First-principles data

MACE-MPA-0 (machine-learned potential) predicts that Pb₂CN₂Cl₂ (C2/m, #12) (remark: doubtful: it relaxed to a cell whose proportions differ from the given one's by over 8%) has a polycrystalline shear modulus in the Voigt-Reuss-Hill approximation of 8.06 GPa, a Young's modulus E in the Hill approximation of 21.86 GPa, a ν_VRH of 0.355, a polycrystalline longitudinal sound velocity of 2.558 km s⁻¹, a transverse acoustic velocity vT in polycrystalline form of 1.212 km s⁻¹ and a Debye temperature ΘD from the average sound velocity of 143.4 K.
EV93 predicts that C₃H₂F₆O₄S₂ (P2₁, #4) (at 1 GPa) (remark: doubtful) has a conduction-band effective mass of 4.09 m₀.
LDA predicts that ScYSe (P4/nmm, #129) has an atomic volume of 20 Å³/atom.
PBEsol predicts that AlTiB₄ (P6/mmm, #191) has a DOS near EF (about ±0.4 eV) of 0.203 states/eV per atom.
PET-OMAD-S (machine-learned potential) predicts that Ca₂Sr₂Sb₂Te (I4/mmm, #139) (remark: without LO-TO splitting) has an ω_max(Γ) of 347 cm-1.
LAK predicts that ordered Ga₀.₅Al₀.₅P₀.₂₅Sb₀.₇₅ (C2, #5) (in the unit cell of Ga₂Al₂AsSb₃) has a calculated min. direct gap of 1.369 eV.
HSE06 predicts that ordered K₂Na₀.₅Li₀.₅BP₂ (Cm, #8) (at 3 GPa) has a calculated min. direct gap of 2.708 eV and a median energy of optical transitions of 5.253 eV.
r2SCAN gives AlGa₃BAs₅ (R3m, #160) a Debye temperature ΘD from the average sound velocity of 384.3 K.
HSE06 predicts that VS (vanadium monosulfide) (Fm3̄m, #225) (remark: not the ground state) has a maximum site-projected spin moment of 2.665 μ_B.
r2SCAN+SOC predicts that SnTa₂ (I4/mmm, #139) has an enthalpy of formation of 0.0 eV atom⁻¹.
HSE06 gives HfLuN₂ (R3̄m, #166) a DOS near EF (about ±0.2 eV) of 0.176 states/eV per atom and a Fermi-surface average of vF of 10.63 10⁵ m/s.
PBEsol predicts that SnCdCu₄ (C2/m, #12) has an enthalpy of formation of 0.1 eV atom⁻¹.
PBEsol gives BiSc₃SeO₅ (P2₁/m, #11) a calculated band gap of 1.8 eV.
EV93 predicts that C10H8BrN3O2 (P21/m) (+1% biaxial strain in the (001) plane) (remark: doubtful: the k-points may have missed a band edge, or a crossing of bands) has a direction-averaged hole mass mh (harmonic mean) of 6.225 m₀.
AM05 predicts that SnGe (P63mc) has an atomic volume of 29 Å³/atom.
PBEsol predicts that Au₂Ta (Cmmm, #65) has a DOS near EF (about ±0.2 eV) of 0.998 states/eV per atom.